compound	system	theory	remark	desorption energy (E_des) of the etch product [eV]
am-HfO2 with 6.7 F per nm² of surface	reaction Hf(PMe3)* + 4 F* → Hf vacancy + HfF4(PMe3)(g) at a top Hf atom (originally bonded to 5 F and 1 O), 1.19 nm^2 surface supercell	rev-vdW-DF2//r2SCAN+rVV10	not checked against measurements; a state may be metastable; one patch of a glass that a learned potential made; the surface is metastable, as it has a lower form	3.63
F-terminated α-Al2O3(0001) (10.2 F/nm²)	reaction AlH2* + F* → Al vacancy + AlH2F(g) at a top Al atom (originally bonded to 3 F and 3 O), reconstructed surface, 1.37 nm² cell	ωB97M-V//r2SCAN+rVV10	not checked against measurements; a state may be metastable; the starting site has a lower form; the surface has many rebuilt forms, and lower ones may exist	3.34
NiCl2(10-14) plus one NiCl2 unit	reaction Ni(NH3)2* + 2 Cl* → NiCl2(NH3)2(g) at the added Ni atom (originally bonded to 4 Cl), 1.44 nm^2 surface supercell	rev-vdW-DF2//r2SCAN+rVV10	not checked against measurements; another spin state is close in energy; its electronic state is in doubt	1.13
β-phase ZrF4(100)	reaction Zr(hfac)3* + F* → Zr vacancy + ZrF(hfac)3(g) at a top Zr atom (originally bonded to 6 F), 1.54 nm^2 surface supercell	HSE06-D3(BJ)//r2SCAN+rVV10	not checked against measurements; a state may be metastable; crowded by its periodic images	2.34
α-AlF3 (11-20)	reaction Al(CH3)* + 2 F* → Al vacancy + AlF2(CH3)(g) at a top Al atom (originally bonded to 5 F), 1.39 nm^2 surface supercell	rev-vdW-DF2//r2SCAN+rVV10	not checked against measurements	3.44
amorphous-state HfF4	reaction Hf(C2H5)3* + F* → Hf vacancy + HfF(C2H5)3(g) at a top Hf atom (originally bonded to 6 F), 1.39 nm^2 surface supercell	r2SCAN+rVV10	not checked against measurements; one site of one small amorphous model	2.79
fluorinated (110) surface of rutile SnO2 bearing 9.3 F atoms per nm²	reaction Sn(CH3)* + 3 F* → Sn vacancy + SnF3(CH3)(g) at a top Sn atom (originally bonded to 5 O and 1 F), 1.29 nm^2 surface supercell	rev-vdW-DF2//r2SCAN+rVV10	not checked against measurements; a state may be metastable; sensitive to the slab's thickness	4.52
fluorinated β-phase Ga2O3(010) with 11.6 F per square nanometre	reaction Ga(acnac)* + 2 F* → Ga vacancy + GaF2(acnac)(g) (acnac = 4-iminopent-2-en-2-olate) at a top Ga atom (originally bonded to 3 F and 2 O), 1.37 nm^2 surface supercell	rev-vdW-DF2//r2SCAN+rVV10	not checked against measurements; the surface is metastable, as it has a lower form	4.15
bixbyite-structure Y2O3(111) fluorinated to 3.1 F per nm²	reaction YCl2* + F* → Y vacancy + YFCl2(g) at a top Y atom (originally bonded to 3 O and 3 F), 1.94 nm^2 surface supercell	r2SCAN+rVV10	not checked against measurements; a state may be metastable	8.72
amorphous-state AlOF	reaction Al(OCH3)3* → Al vacancy + Al(OCH3)3(g) at a top Al atom (originally bonded to 4 F and 2 O), reconstructed surface, 1.39 nm² cell	rev-vdW-DF2//r2SCAN+rVV10	not checked against measurements; one site of one small amorphous model	5.81
(0001)-oriented LaF3 surface	reaction La(C2H5)* + 2 F* → La vacancy + LaF2(C2H5)(g) at a top La atom (originally bonded to 9 F), 1.33 nm^2 surface supercell	RPBE//r2SCAN+rVV10	not checked against measurements	2.54
ScF3(100) at its sixfold site	reaction ScCl* + 2 F* → Sc vacancy + ScF2Cl(g) at a top Sc atom (originally bonded to 6 F), 1.62 nm² cell	rev-vdW-DF2//r2SCAN+rVV10	not checked against measurements; includes a rearrangement of the surface; the vacancy's form may be peculiar to r2SCAN+rVV10	4.37
fluorinated wz-ZnO(10-10), 11.9 F nm⁻²	reaction Zn(acnac)* + F* → Zn vacancy + ZnF(acnac)(g) (acnac = 4-iminopent-2-en-2-olate) at a top Zn atom (originally bonded to 4 F and 1 O), 1.34 nm^2 surface supercell	RPBE//r2SCAN+rVV10	not checked against measurements; the surface is metastable, as it has a lower form	0.15
fluorinated monoclinic ZrO2(-111), with 18.0 F per nm²	reaction Zr(NMe2)* + 3 F* → Zr vacancy + ZrF3(NMe2)(g) at a top Zr atom (originally bonded to already come out onto the surface, 6.4 Å from its site, and has 6 F), in a rebuilt form of the surface, 1.33 nm² cell	rev-vdW-DF2//r2SCAN+rVV10	not checked against measurements; includes a rearrangement of the surface; the surface has many rebuilt forms, and lower ones may exist; the surface is metastable, as it has a lower form	2.27
(10-14)-oriented CoCl2 surface	reaction Co(PEt3)2* + 2 Cl* → Co vacancy + CoCl2(PEt3)2(g) at a top Co atom (originally bonded to 5 Cl), 1.49 nm^2 surface supercell	HSE06-D3(BJ)//r2SCAN+rVV10	not checked against measurements; another spin state is close in energy; crowded by its periodic images	2.21
β-phase ZrF4(-111)	reaction Zr(C2H5)* + 3 F* → Zr vacancy + ZrF3(C2H5)(g) at a top Zr atom (originally bonded to 6 F), 1.80 nm^2 surface supercell	ωB97M-V//r2SCAN+rVV10	not checked against measurements	2.80
(110)-oriented MgF2 surface	reaction Mg(CO)* + 2 F* → Mg vacancy + MgF2(CO)(g) at a top Mg atom (originally bonded to 5 F), 1.58 nm^2 surface supercell	RPBE//r2SCAN+rVV10	not checked against measurements	4.24
(101) facet of anatase TiO2, fluorinated with 10.3 F per nm²	reaction TiCl3* + F* → Ti vacancy + TiFCl3(g) at a top Ti atom (originally bonded to 4 O and 2 F), 1.16 nm^2 surface supercell	r2SCAN+rVV10	not checked against measurements; a state may be metastable	2.15
fluorine-terminated m-ZrO2(-111) with a F surface density of 18.0 nm⁻²	reaction ZrBr3* + F* → Zr vacancy + ZrFBr3(g) at a top Zr atom (originally bonded to already come out onto the surface, 6.4 Å from its site, and has 6 F), reconstructed surface, 1.33 nm² cell	RPBE//r2SCAN+rVV10	not checked against measurements; a state may be metastable; the surface has many rebuilt forms, and lower ones may exist; the surface is metastable, as it has a lower form	0.53
(001)-oriented CuCl2 surface	reaction Cu(TMEDA)* + 2 Cl* → Cu vacancy + CuCl2(TMEDA)(g) (TMEDA = tetramethylethylenediamine) at a top Cu atom (originally bonded to 4 Cl), 1.67 nm^2 surface supercell	r2SCAN+rVV10	not checked against measurements; a lower magnetic state may exist; a state may be metastable	2.34
bixbyite-structure In2O3(111) fluorinated to 3.4 F per nm²	reaction InBr3* → In vacancy + InBr3(g) at a top In atom (originally bonded to 3 O and 3 F), 1.78 nm^2 surface supercell	rev-vdW-DF2//r2SCAN+rVV10	not checked against measurements; a state may be metastable	4.48
GaF3(01-12) at its fivefold site	reaction Ga(hfac)2* + F* → Ga vacancy + GaF(hfac)2(g) at a top Ga atom (originally bonded to 5 F), 2.01 nm² cell	ωB97M-V//r2SCAN+rVV10	not checked against measurements; a state may be metastable	3.97
(10-14)-oriented MgCl2 surface	reaction Mg(Me2amd)* + Cl* → Mg vacancy + MgCl(Me2amd)(g) (Me2amd = N,N'-dimethylacetamidinate) at a top Mg atom (originally bonded to 5 Cl), 1.56 nm^2 surface supercell	rev-vdW-DF2//r2SCAN+rVV10	not checked against measurements	2.79
(010)-oriented YF3 surface	reaction Y(NH3)* + 3 F* → Y vacancy + YF3(NH3)(g) at a top Y atom (originally bonded to 8 F), 1.66 nm^2 surface supercell	rev-vdW-DF2//r2SCAN+rVV10	not checked against measurements	5.32